Computed values

Compound & Symmetry & Method & Electronic density of states near the Fermi level (within about 0.2 eV) [states/eV per atom] \\
\hline
YLu$_{2}$Au$_{3}$ & P4/mmm, tetragonal & DFT (LDA) & 0.505 \\